Simulation summary

Formula & Case & Method & Remark & log10(R_Pt(111)/R_SiO$_2$) for uptake at 150 °C \\
\hline
bare Pt(111) as against amorphous SiO$_2$ with 4.1 × 10¹⁴ OH/cm² & initial uptake of tricarbonyl(trimethylenemethane)ruthenium after the inhibitor trimethoxy(propyl)silane (100 Pa; a layer with a one-molecule gap in each cell wherever it stays), 10 Pa precursor partial pressure & transition-state theory on rev-vdW-DF2//r2SCAN+rVV10 (no better than guessing on published processes) & this method missed its lab check on sticking probabilities; first steps on ideal surfaces, not a film's selectivity; one patch of a glass that a learned potential made; the reference surface relaxed to a lower form; the slab has a lower form; this approach missed its lab check on selectivity; uptake on Pt(111) is rough & 8.7 \\